{"formula": "(112̄0)-oriented rhombohedral Bi surface", "case": "thickness t = 4.6 Å", "xc": "DFT (LDA)", "specific surface energy [J/m^2]": 0.41, "observed": "Bi (phase not stated): mean surface energy = 0.5 J/m² (513 K)"}
{"formula": "Cd₃Hg₃S₂Se₄", "sg": "P3m1", "xc": "DFT-HSE06", "calculated max. energy gap near EF [eV]": 0.496, "calculated HOMO-LUMO energy gap ΔEHL [eV]": 0.496}
{"formula": "PbSe", "sg": "Cmcm", "case": "sheet, 2 layers", "xc": "rev-vdW-DF2", "cleavage energy Ecl [J/m^2]": 0.44}
{"formula": "H4NF", "sg": "P63mc", "case": "(10-10) surface, 3.8 Å film", "xc": "r2SCAN+D3(BJ)", "ionization potential [eV]": 7.00}